Crystal; Case; Method; Remark; Shortest Hf–Cl bond [Å]; Longest Hf–Cl bond length [Å]; Length of the shortest bond from hafnium to surface germanium [Å]; Maximum Hf–Ge bond distance to the substrate [Å]; Vertical distance above the highest heavy atom of the adsorbate-free surface [Å]
clean, dimerized Si0.5Ge0.5(100) with p(2x2) dimer buckling; Hf atom (bonded to 4 Cl, and to 2 Ge of the surface) of intact adsorbed HfCl4, 0.82 nm⁻² coverage; r2SCAN+rVV10; one random arrangement of the alloy; 2.32; 2.53; 2.97; 2.98; 1.9